Mg$_4$Pt$_2$H (space group I-42m), (101) facet / DFT-PBEsol / surface energy σ 1.28 J/m^2
RbSr2BiO5 (space group Immm), (011) surface / DFT-r2SCAN / surface energy σ 0.67 J/m^2
LiTi$_3$O$_4$ (space group C2/m), (101) facet / DFT-r2SCAN / surface energy σ 1.13 J/m^2
NaAsN$_2$ (space group I-42d), (110) facet / r2SCAN+rVV10 / surface energy σ 1.56 J/m^2
ReB$_3$ (space group P6$_3$/mmc), (10-14) facet / DFT-r2SCAN / surface energy σ 2.15 J/m^2
NiZnGa$_4$ (space group P4/mmm), (100) facet, NM calculation / DFT-PBEsol / surface energy σ 0.92 J/m^2
SF$_4$ (space group Fdd2), (151) facet / r2SCAN+rVV10 / surface energy σ 0.09 J/m^2
AgZn$_2$AlTe$_4$ (space group I-42m), (110) facet / r2SCAN+rVV10 / surface energy σ 0.44 J/m^2